Computed values

Compound & Theory & Remark & Result \\
\hline
magnesium(0001)/yttrium oxyfluoride (0001) & r2SCAN+rVV10 with HSE06 band edges & - & electron barrier 1.80 eV \\
film of RhSn$_2$ on aluminum nitride (0001) & r2SCAN with HSE06 band edges & this method failed its lab check & electron barrier 2.39 eV; hole barrier 3.22 eV \\